Calculated properties

DFT-r2SCAN predicts that an In atom (bonded to 6 O; 3.84 Å from the defect) at an O vacancy (charge 0; the missing O was bonded to 4 In; nearest metals In at 2.1 Å, In at 2.2 Å, In at 2.6 Å, In at 2.7 Å and Zn at 3.3 Å) in a-InZnO (In:Zn = 5:1) (remark: such values missed their lab check, which had only other elements; a learned potential made the glass; the structure isn't a minimum in HSE06) has a ¹¹⁵In C_Q of 190 MHz and a η (EFG) of 0.64.